crystal & symmetry & case & theory & remark & result \\
\hline
an adlayer of PhEt on Ru(0001) & - & 1.59 nm² cell, PhEt: ethylbenzene & rev-vdW-DF2 & not checked against measurements; a forced packing, past saturation & integral adsorption energy per adsorbate at 3.1 nm⁻² (negative if bound) -0.95 eV \\
Pd3Pb2Se2 & R-3m & - & r²SCAN & - & a-axis length of the hexagonal cell 5.999 Å; c (hexagonal axes) 14.642 Å \\
F⁻-induced scission of the Si-Cl bond of the halogen-etched Si model cluster Si(SiH$_{3}$)$_{3}$-Cl in water & - & 1 further explicit water, etchant at 1 mol/L, associative path & LC-ωPBE-D3(BJ)/SMD//B3LYP-D4 & this method missed its lab check; the change with temperature is unreliable; rough, as its top isn't a saddle; with so few waters the separated reactants lie too high, so the etchant seems too reactive & common logarithm of the transition-state theory (TST) rate per bond per second in 1 molar etchant at 80 °C 7.0 \\
otherwise hydrogen-terminated GaN(0001) surface with one substitutional aluminum atom on the nearest same-sublattice top-layer site not bonded to the reaction site & - & reaction NH3(g) + CH3* → NH2* + CH4(g) (exchange with a surface group; the molecule's H atom bonds to the surface group's C atom, and the rest of the molecule stays on the surface) at a surface Ga atom, 3/4 ML H, with an H-terminated Ga neighbour, 1.05 nm² supercell & r2SCAN+rVV10 & not checked against measurements; includes a rearrangement after desorption & energy of desorption of the gaseous product -0.14 eV \\
Al2O3 & R-3c & corundum-type structure, in shear on (0001) along [1-100], other stresses relaxed & r²SCAN & - & lowest phonon frequency at 17.5% shear strain (small-supercell wavevectors, translational modes excluded, negative if imaginary) 4.25 THz \\
clean Si(001)-2×1, with its top layer of Ge & - & reaction Te (adatom) + Ge (top layer) → Te (top layer) + Ge (adatom) (incorporation of an adatom), 2.36 nm² cell & r2SCAN+rVV10 & not checked against measurements; includes a rearrangement of the surface & incorporation energy (negative if favourable) -0.30 eV \\
the gas-phase reaction GaCl2(acac) → GaCl(acac) + Cl & - & acac: acetylacetonato & PBE0-D3(BJ) & - & d(Ga-Cl) to the leaving ligand in the reactant 2.130 Å; overall Wiberg-Mayer bond order between the leaving ligand and the rest of the complex 0.93; relaxed bond force constant k$_{relaxed}$ for the bond that dissociates 237 N/m; q$_{Bader}$(LG), reactant (LG = leaving group) -0.60 e; unrelaxed electronic dissociation energy 445 kJ/mol \\
polar orthorhombic HfO$_{2}$ (S.G. 29, Pca21), 1.56% O site vacancies, uncompensated & - & (111) film at +2% biaxial strain, Hf32O63 cell, uniform polarization reversal with oxygen crossing the cation planes, through Pbcm & r²SCAN & not checked against measurements & ferroelectric switching energy barrier 192.7 meV per formula unit; end-point energy difference of the switching path (final minus initial) at fixed dopant arrangement 0.0 meV per formula unit; half of the polarisation reversal 2P_s along the c-axis 72.6 μC cm⁻² \\
gaseous Rh(Me-amd)(CO) & - & name: carbonyl(N,N'-dimethylacetamidinato)rhodium & ωB97M-V//ωB97X-D3(BJ) & - & Rh(4d) character of the attached electron's orbital at the anion's equilibrium geometry 46 %; Rh(5s) character of the attached electron's orbital at the anion's equilibrium geometry 32 %; N(2p) character of the attached electron's orbital at the anion's equilibrium geometry 6 %; C(2p) character of the attached electron's orbital at the anion's equilibrium geometry 5 %; √⟨r²⟩ of the excess-electron orbital at the anion's equilibrium structure 1.8 Å \\
amorphous SiO$_{2}$ with a surface OH density of 4.1 nm⁻² & - & band of the bend of CH bonded to two C and Hf (mixed with the C-C stretch of CH bonded to two C and Hf; the 3rd highest in wavenumber of 5 such; 2 modes per cell) at the reacting site before the step O-H* + O-Hf(C5H5)(NMe2)2* → (O)2Hf(C5H5)(NMe2)* + HNMe2 (earlier: HfCp(NMe2)3 binds at O-H and loses NMe2 as HNMe2), simulation cell of 1.5 nm² & r2SCAN+rVV10 & such values missed their lab check in r2SCAN+rVV10; one small patch, and a learned potential made the glass & harmonic wave number of the lowest-energy mode in the band 1031 1/cm; highest harmonic normal-mode frequency within the band 1039 1/cm \\
monoclinic Hf$_{0.5}$Zr$_{0.5}$O$_{2}$ of space group P21/c doped with Y (12.5% of cation sites) and Ge (6.25% of cation sites), compensated by vacancies on 3.12% of O sites & - & 0 GPa, Hf$_{13}$Zr$_{13}$Y$_{4}$Ge$_{2}$O$_{62}$ quasirandom supercell, single configuration & GGA-PBEsol & not checked against measurements & energy above the polar orthorhombic phase (Pca2_1) -29.4 meV per formula unit \\
SH⁻ + Hf(SH)$_{3}$ fragmentation channel in DEA to gaseous Hf(SH)$_{4}$ & - & - & PBE0-D3(BJ)//ωB97X-D3(BJ) & not checked against measurements & thermochemical onset at 0 K 1.92 eV \\
Ge (germanium) & No. 227 & full 60° dislocation, Burgers vector 1/2⟨110⟩, line along ⟨110⟩, glide plane (111), core structure: glide set, with a 5/7 ring and its core atoms paired along the line, dipole array with cores 20 Å apart & dielectric-dependent r2SCAN hybrid on r2SCAN geometries & the same calculation in HSE06 missed its lab check; the cell has little or no gap, so it may not be converged; an electronic state is unsure & energy of the highest occupied state above the bulk valence band maximum, for a bulk band gap of 0.59 eV 0.11 eV; lowest unoccupied state above the bulk valence band maximum, for a bulk band gap of 0.59 eV 0.19 eV \\
pristine Al(111) & - & band of the antisymmetric Hf-Cl stretch of Cl bonded to Hf (2 modes per cell) at the reacting site after the step HfCl4 → HfCl3* + Cl*, simulation cell of 1.1 nm² & r2SCAN+rVV10 & the product may have lower forms & average length of the stretching bonds 2.332 Å; k$_{∥}$ (Cartesian, interatomic, along the bond) 13.0 eV/Å² \\
3-atom Rh cluster on bare Si0.5Ge0.5(100), with buckled dimers (p(2×2)) & - & most stable structure found, including reactions with the surface & GGA-PBEsol & the same calculation in r2SCAN+rVV10 missed its lab check; may include a change of the surface itself; an atom lies within the surface; it reacts with the surface, and a lower structure may well be missing & formation energy per metal atom (reference: bulk metal) -0.35 eV; average binding energy per atom of the supported cluster, free-atom reference (positive = bound) 7.03 eV \\
gas-phase reaction MoO2Br2 + Si(OH)2(OSiH3)2 → MoO2(OSi(OH)(OSiH3)2)Br + HBr & - & second reactant: a molecular model of a geminal silanol; surface modeled: silica & PW6B95-D3(BJ)//ωB97X-D3(BJ) & not checked against measurements & 298 K reaction enthalpy -0.4 kJ/mol \\
GeLuNi & No. 62 & r2SCAN-optimized geometry with lattice parameters b < a < c & PBEsol + Boltzmann transport with a constant relaxation time & the same calculation in r2SCAN missed its lab check on Hall coefficients for a constant mean free path; so anisotropic that a polycrystal's value can lie far from the mean & ordinary R$_{H}$ at 295 K (H ∥ a, low-field limit, negative if electron-like) 5.87 ×10⁻¹⁰ m³/C; ordinary low-field Hall coefficient R$_{H}$ for B ∥ b at 295 K (negative for electrons) 0.578 ×10⁻¹⁰ m³/C; 295 K low-field ordinary Hall coefficient (B along c, electrons negative, holes positive) 2.80 ×10⁻¹⁰ m³/C; ordinary Hall coefficient R$_{0}$ in the weak-field limit at 295 K, averaged over directions (negative for electron-like carriers) 3.08 ×10⁻¹⁰ m³/C \\
hexagonal lanthanum oxide & - & interstitial H atom next to an O self-interstitial ($\mathrm{H_{i}}$–$\mathrm{O_{i}}$), charge 0, spin 1/2, about Cs symmetry, nucleus: La with 7 O at 2.29 to 2.96 Å and 1 H at 2.81 Å, 4.1 Å from the atom with the most spin & HSE06 & this charge is never the stable one; the isotropic part lacks core polarization & principal ¹³⁹La hyperfine coupling of smallest magnitude 43.1 MHz; intermediate-magnitude principal value of the ¹³⁹La hyperfine tensor 43.2 MHz; eigenvalue of the ¹³⁹La hyperfine interaction tensor with the largest absolute value 114 MHz \\
InGaZnO4 & P2/m & Fe on Ga's site, with its cations ordered, net spin 4 μB at charge +1 and 5 μB at charge 0 & HISS & such values missed their lab check & FWHM at 0 K of the luminescence from electron capture by a centre of charge +1 0.65 eV \\
pyrrole adsorbed on Ir(111), with a quarter layer of O in fcc hollows (2×2) & - & molecular adsorbate, areal density 0.98 nm⁻² & vdW-DF2 & a bond of the surface opens & shortest bond from adsorbate C to surface O 1.35 Å \\
Pca2_1 HfO$_{2}$:(La,Al) with 6.25% La and 6.25% Al on the cation sublattice and 3.12% charge-compensating V_O on the O sublattice & - & fully relaxed, one Hf$_{28}$La$_{2}$Al$_{2}$O$_{62}$ special quasirandom structure (SQS), single-domain, x_1 along the long axis and x_3 along P, with P referenced to fluorite & r²SCAN & not checked against measurements; the polar phase is strongly distorted & elastic stiffness constant C$_{44}$ 66 GPa; elastic stiffness constant C$_{55}$ 49 GPa; elastic stiffness constant C$_{66}$ 80 GPa \\
Ge–H oxidation reaction between the germanium model cluster GeH$_{2}$(GeH$_{3}$)-H and H$_{2}$O$_{2}$ in water & - & one-step oxidation pathway at c$_{etchant}$ = 1 M, model with 3 additional explicit H₂O & r2SCAN-D4/SMD//B3LYP-D4 & this method missed its lab check; the change with temperature is unreliable; B3LYP-D4 and ωB97M-V disagree, so the saddle may be misplaced; ωB97M-V's barriers for Ge and SiGe are far above those from measured etch rates & common logarithm of the transition-state theory (TST) rate per bond per second in 1 molar etchant at 80 °C -2.1 \\
free-standing slab model of the anatase (I41/amd) TiO$_{2}$ (101) surface containing 4 cation layers & - & ε$_{∥}$ = +2% (biaxial), no surface passivation & r2SCAN+rVV10 & not checked against measurements; these methods wrongly put other TiO2 phases below rutile & energy relative to the bulk rutile (P42/mnm) phase without strain 297.2 meV per cation; energy of the equally strained crystal that it was cut from relative to the bulk rutile (P42/mnm) phase without strain 20.8 meV per cation \\
GaN (gallium nitride) & - & interstitial Ru atom ($\mathrm{Ru_{i}}$), M$_{tot}$ = 1 μ_B at q = +1, M$_{tot}$ = 0 μ_B at q = 0, metastable state at q = 0 & HSE06 & one charge is never the lowest (negative U); one charge would lose its carrier to a band; the carrier changes its orbital on the way; such barriers missed their lab check, and real ones can be far lower & ΔE$_{b}$ for electron capture, q = +1 (classical, from potential energy curves along the configuration coordinate) 0.37 eV \\
CH$_{3}$CHCH$_{2}$(ads) → CH$_{3}$CHCH(ads) + H(ads) on the Mo(111) surface & - & - & r2SCAN+rVV10//rev-vdW-DF2 & not checked against measurements & reaction energy for separately adsorbed reactants and products -0.18 eV \\
AlN(0001) (initially 0.75 ML NH$_{2}$ + 0.25 ML NH$_{3}$ filling the Al top sites) with 9.0 Br atoms per nm² in place of NH$_{2}$ & - & reaction NH2(surface) + 1/2 Br2(g) → Br(surface) + 1/2 N2(g) + H2(g), cell area 1.00 nm² & r2SCAN+rVV10 & not checked against measurements; a rebuilt layer, which a real surface needn't reach; the polar slab has an unscreened field & coverage-averaged reaction energy, 0 → this coverage 0.07 eV \\
SiO2 on Si3N4 & - & Si atom (bonded to 4 O at 1.59 to 1.63 Å; 4.9 Å into the amorphous SiO2 from the interface) in a stack & PBEsol ΔSCF on HSE06 geometries & atoms' shifts narrowly missed their lab check; one small model of the interface; the frozen core made Si's shifts 12% too large in test molecules; includes this model's interface dipole & Si 2p core-electron binding energy shift (ΔCEBE), with the a-Si$_{3}$N$_{4}$ interior average set to zero 1.46 eV; ΔE$_{B}$(Si 2p, initial state) relative to the amorphous Si$_{3}$N$_{4}$ interior mean 0.47 eV; ΔBE(Si 2p) from final-state screening (vs. a-Si$_{3}$N$_{4}$ interior average) 0.99 eV \\
calcium-doped ZrO$_{2}$ in the polar Pca2_1 phase, Ca on 9.38% of cation sites with compensating V_O on 4.69% of O sites & - & 0 GPa, Zr$_{29}$Ca$_{3}$O$_{61}$ quasirandom supercell, single configuration & r2SCAN+rVV10 & the polar phase is strongly distorted & volume per cation site 34.26 Å³; average anion off-centring along the polar direction, relative to the fluorite sites 0.205 Å \\
gas-phase ion-pair formation e⁻ + InMe2(iPr) → InMe2⁻ + iPr⁺ + e⁻ & - & - & ωB97M-V//ωB97X-D3(BJ) & not checked against measurements & thermochemical onset at 0 K 8.30 eV \\
an extra Ge atom in amorphous SiO2 & - & charge +3, Fermi level at mid-gap, mean over cells' lowest sites & r2SCAN+rVV10 on r2SCAN geometries & not checked against measurements; a learned potential made the glass; charge or spin leaves the guest in some cells & dissolution energy relative to bulk Ge 8.18 eV; E$_{sol}$ (ref. free Ge atom) 4.12 eV \\
HfS$_{2}$ bilayer with antiparallel layers shifting laterally from AbC AcB to AbC BaC stacking order & - & out-of-plane pressure of 8 GPa, stacking labeled bottom to top, anions in uppercase & rev-vdW-DF2 & not checked against measurements & lattice const. (fixed to the 1L value) 3.617 Å; change in the electrostatic potential jump, upper minus lower vacuum -15.6 mV; switchable P_2D (half the absolute change in vertical dipole per area) 0.069 pC/m; single-layer 2D elastic constant C$_{11}$ 83.9 N/m; single-layer 2D elastic constant C$_{12}$ 14.4 N/m \\
CH3CCC(CH3)O adsorbed on Al/Rh-terminated RhAl(110) & - & - & detailed balance with unit sticking on RPBE//rev-vdW-DF2 & the same calculation in rev-vdW-DF2 missed its lab check on binding energies & desorption rate constant at 200 °C, log10(k/s⁻¹) 4.8; desorption rate constant at 300 °C, log10(k/s⁻¹) 7.4; desorption rate constant at 400 °C, log10(k/s⁻¹) 9.1 \\